DFT results

Crystal  Case  Theory  Remark  d_Cl-Hf [Å]  Shortest adsorbate–surface Cl–Zr distance [Å]  Longest Cl–Zr bond length to the surface [Å]  Vertical offset Δz from the highest non-H atom of the pre-adsorption surface [Å]
bare, unpassivated (-111) surface of the monoclinic polymorph of ZrO2  Cl atom (bonded to Hf, and to 2 Zr of the surface) of intact adsorbed HfCl4, coverage 0.75 × 10¹⁴ cm⁻²  r²SCAN+rVV10  partly dissociated, with a bond stretched by over 18%  2.74  2.94  3.06  1.1